Simulation summary

crystal & case & functional & remark & result \\
\hline
amorphous SiO2 with a methylated surface, used as a model of SiOCH, having 2.8 Si-CH3 and 1.4 OH per square nanometer & reaction O-H* + Ru(EtCp)2 → O-Ru(EtCp)* + EtCpH (Ru(EtCp)2 = bis(ethylcyclopentadienyl)ruthenium) at a full inhibitor layer of butyltrihydroxysilane (bound by Si(nBu)(OH)3 → SiC4H11O3* + H*; 2.8 per nm²), 1.45 nm² supercell & HSE06-D3(BJ)//r²SCAN+rVV10 & not checked against measurements; a higher saddle may lie on the way; a lower path may exist; one patch of a glass that a learned potential made; the slab may have a lower form & transition-state energy relative to the separated reactants 3.54 eV; transition-state energy relative to the adsorbed state 4.36 eV; transition-state energy difference between the inhibited and uninhibited surfaces (inhibited − uninhibited, each at its best site) 2.30 eV \\
a-Al2O3 (7.2 OH/nm²) & reaction O-H* + MoO2Cl2 → O-MoO2Cl* + HCl at a full inhibitor layer of butylphosphonic acid (bound by BuPO3H2 + OH* → PC4H10O3* + H2O; 5.4 per nm²), less one molecule per cell,, 1.11 nm² supercell & ωB97M-V//r²SCAN+rVV10 & not checked against measurements; a higher saddle may lie on the way; one patch of a glass that a learned potential made; the reference layer relaxed to a lower form; the slab has a lower form & transition-state energy relative to the separated reactants -0.42 eV; transition-state energy relative to the adsorbed state 0.95 eV \\
pristine Ru(0001) & reaction Hf(NMe2)4 → Hf(NMe2)3* + NMe2* (Hf(NMe2)4 = tetrakis(dimethylamido)hafnium) at a full inhibitor layer of 1,2,4-triazole (bound by triazole → C2H3N3*; 3.8 per nm²), 1.57 nm² supercell & optB88-vdW//r²SCAN+rVV10 & not checked against measurements; an unconfirmed saddle; the inhibitors move aside, over an unknown barrier & transition-state energy relative to the separated reactants 0.44 eV; transition-state energy relative to the adsorbed state 1.48 eV; transition-state energy difference between the inhibited and uninhibited surfaces (inhibited − uninhibited, each at its best site) 3.00 eV \\
clean (100) surface of TiN & reaction MoF6 → MoF5* + F* at a full inhibitor layer of acetylacetone (enol) (bound by Hacac → C5H7O2* + ½ H2; 3.4 per nm²), less one molecule per cell,, 1.78 nm² supercell & optB88-vdW//r²SCAN+rVV10 & not checked against measurements; its electronic state is in doubt; other bonds change too & transition-state energy relative to the separated reactants -3.54 eV; transition-state energy relative to the adsorbed state 0.15 eV; transition-state energy difference between the inhibited and uninhibited surfaces (inhibited − uninhibited, each at its best site) 0.42 eV \\
amorphous HfO2 with 6.7 OH per nm² & reaction [C2H5O]* + HfI4 → I* + [C2H5O]HfI3 at a full inhibitor layer of ethanol (bound by EtOH + OH* → C2H5O* + H2O; 5.9 per nm²), 1.19 nm² cell & ωB97M-V//r²SCAN+rVV10 & not checked against measurements; from a constrained structure, not a true saddle; one patch of a glass that a learned potential made; the products lie above the transition state & transition-state energy relative to the separated reactants -0.86 eV \\
pristine W(110) & reaction HfCp(NMe2)3 → C11H22HfN3* + H* (by C-H scission; HfCp(NMe2)3 = (cyclopentadienyl)tris(dimethylamido)hafnium) at a full inhibitor layer of octylphosphonic acid (bound by OctPO3H2 → PC8H18O3* + ½ H2; 5.4 per nm²), 1.48 nm² supercell & optB88-vdW//r²SCAN+rVV10 & not checked against measurements; a surface atom is drawn up, over an unknown barrier; from a constrained structure, not a true saddle & transition-state energy relative to the separated reactants 10.37 eV; transition-state energy relative to the adsorbed state 11.19 eV; transition-state energy difference between the inhibited and uninhibited surfaces (inhibited − uninhibited, each at its best site) 12.89 eV \\
pristine Cu(111) & reaction Ru(tmm)(CO)3 → Ru(CO)3* + tmm* (Ru(tmm)(CO)3 = tricarbonyl(trimethylenemethane)ruthenium) at a full inhibitor layer of butylphosphonic acid (bound by BuPO3H2 → PC4H10O3* + ½ H2; 5.4 per nm²), 1.48 nm² supercell & r²SCAN+rVV10 & not checked against measurements; a surface atom is drawn up, over an unknown barrier; from a constrained structure, not a true saddle; its electronic state is in doubt & transition-state energy relative to the separated reactants 3.10 eV; transition-state energy relative to the adsorbed state 3.48 eV; transition-state energy difference between the inhibited and uninhibited surfaces (inhibited − uninhibited, each at its best site) 3.64 eV \\
amorphous Si3N4 with 4.3 NH2 and 4.3 NH per nm² & reaction [C5H9O2]* + HfCp(NMe2)3 → NMe2* + [C5H9O2]Hf(C5H5)(NMe2)2 (HfCp(NMe2)3 = (cyclopentadienyl)tris(dimethylamido)hafnium) at a full inhibitor layer of pivalic acid (bound by tBuCOOH + NH2* → C5H9O2* + NH3; 3.4 per nm²), 1.16 nm² cell & optB88-vdW//r²SCAN+rVV10 & not checked against measurements; from a constrained structure, not a true saddle; its edge-sharing tetrahedra may be unusually reactive; one patch of a glass that a learned potential made; other bonds change too; the slab has a lower form & transition-state energy relative to the separated reactants 5.75 eV; transition-state energy relative to the adsorbed state 6.74 eV \\